HSE06 hybrid DFT run on rhombohedral Sb2Te3 (R-3m), Sc at the Sb position (ScSb) finished: nearest-neighbour Sc–Te distance, charge state 0 = 2.94 angstrom, off-center distance of the Sc dopant, charge state 0 = 0.20 angstrom